Formula, Case, Theory, Mean C–N distance (defect C to 3 N neighbours) [Å]
beta-trisilicon tetranitride, "complex formed by carbon on the silicon site and germanium on the silicon site, charge +1, C1 symmetry", HSE06 at r2SCAN's lattice, 1.386